First-principles data

When a surface Rh atom (bonded to 9 Rh, and to C and Mo of the adsorbate; 0.2 Å above the adsorbate-free surface's top heavy atom; one of 4 alike) beside reacted Mo(CO)6 (split into C4MoO4 (on Rh) and 2 × CO (on Rh)) on clean (111) surface of rhodium (coverage 1.01 per nm²) is calculated with RPBE ΔSCF on r2SCAN+rVV10 geometries (remark: its lab check passed, but had no case like this; other products may be lower), the rhodium 3d5/2 electron binding energy below the Fermi level after calibration against a single experimental peak is 306.90 eV and the rhodium 3d5/2 core-electron binding energy shift (ΔCEBE) from the same level in the substrate is -0.32 eV.